First-principles data

transition-state theory on r²SCAN+rVV10 run on bare Si(001)-2×1 surface, reaction C2H2(g) → C2H2* (addition to dangling bonds; one C atom bonds to each site) at neighbouring atoms of two dimers in one row (bare Si and bare Si), 2.36 nm² supercell (remark: this method missed its lab check on barriers; a barrierless path may exist; a higher saddle may lie on the way; a state with two lone dangling bonds may have a lower, spin-polarized form; other bonds change too; the saddle may be that of another motion) finished: log10 of the rate in s⁻¹ per unoccupied site for gas-phase reactant at 1 Torr crossing the barrier at 1000 °C = 4.8, base-10 logarithm of the rate constant (s⁻¹) at 400 °C, with the start of the path as the reference state = 8.9, base-10 logarithm of the rate constant (s⁻¹) at 600 °C, with the start of the path as the reference state = 10.1, base-10 logarithm of the rate constant (s⁻¹) at 800 °C, with the start of the path as the reference state = 10.8, base-10 logarithm of the rate constant (s⁻¹) at 1000 °C, with the start of the path as the reference state = 11.3